Calculated properties

At the PBE level, tetragonal Ni9Al3C in P4/mmm (under 3 GPa) shows a lattice constant a of 3.689 Å, a c of 10.46 Å, a theoretical density of 7.241 g cm⁻³, a mean NN distance of 2.228 Å, a minimum first-shell coordination distance d_min of Al of 2.458 Å and a first-shell Al bond distance (max.) of 2.672 Å.